| crystal | space group | system | theory | result |
|---|---|---|---|---|
| NaCu2O2 | Pnma | - | r²SCAN | square root of the a-axis mean-square displacement of Na at 298 K 0.094 Å; square root of the b-axis mean-square displacement of Na at 298 K 0.093 Å; rms thermal displacement of Na atoms parallel to c at 298 K 0.114 Å; square root of the a-axis mean-square displacement of Cu at 298 K 0.094 Å; square root of the b-axis mean-square displacement of Cu at 298 K 0.087 Å; rms thermal displacement of Cu atoms parallel to c at 298 K 0.096 Å |
| Sr5Nb4O15 | P-3m1 | electrons | r2SCAN with spin–orbit coupling | Seebeck coefficient at 600 K and a carrier concentration of 1e+18 cm⁻³ -725 μV/K; Seebeck coefficient at 600 K and a carrier concentration of 1e+19 cm⁻³ -528 μV/K; Seebeck coefficient at 600 K and a carrier concentration of 1e+20 cm⁻³ -337 μV/K; Seebeck coefficient at 600 K and a carrier concentration of 1e+21 cm⁻³ -169 μV/K |
| Cs2B12H12 | Fm-3 | - | r²SCAN | rms vibrational amplitude of cesium along a single axis at T = 298 K 0.170 Å; rms vibrational amplitude of boron along a single axis at T = 298 K 0.157 Å; rms vibrational amplitude of hydrogen along a single axis at T = 298 K 0.210 Å |
| C6H16Cl2N2O3 | P21 | - | HSE06 | electronic dielectric constant 2.56; refractive index (RI) 1.60; birefringence 0.053; sub-gap reflectivity R 0.053; high-frequency polarizability α∞ 20.1 Å³ per formula unit |
| MgMnMo2N4 | P2/c | - | r²SCAN | rms vibrational amplitude of magnesium along a single axis at T = 0 K 0.047 Å; rms vibrational amplitude of manganese along a single axis at T = 0 K 0.044 Å; rms vibrational amplitude of molybdenum along a single axis at T = 0 K 0.027 Å; rms vibrational amplitude of nitrogen along a single axis at T = 0 K 0.049 Å |
| HgP2 | R3m | - | r²SCAN | Fröhlich-model mass m* of valence-band holes 0.78 m0; me* (Fröhlich model) 0.27 m0 |
| Ba3Bi2RuO9 | P-1 | - | r²SCAN | vibrational free energy at 50 K 44 meV/atom; vibrational free energy at 100 K 40 meV/atom; vibrational free energy at 200 K 24 meV/atom; vibrational free energy at 298 K -2 meV/atom; vibrational free energy at 600 K -122 meV/atom; vibrational free energy at 1000 K -339 meV/atom |
| Cu2InGaTe2Se2 | C2 | electrons as charge carriers | HSE06 with spin–orbit coupling | peak relaxation-time-normalized power factor at 300 K 2.2 ×10¹⁰ W/(m K² s); peak relaxation-time-normalized power factor at 600 K 8.0 ×10¹⁰ W/(m K² s); peak relaxation-time-normalized power factor at 900 K 17 ×10¹⁰ W/(m K² s) |